{"formula": "Co₂Si", "sg": "Pnma, No. 62", "case": "randomly placed interstitial O atoms, defect-to-lattice-site ratio 6.2:100, initial spin moments aligned parallel", "xc": "PBEsol", "remark": "any ferromagnetism of this host is weak, and may not be real", "mean absolute value of the on-site magnetic moments m_i [μ_B]": 0.35, "maximum absolute atomic magnetic moment [μ_B]": 1.07}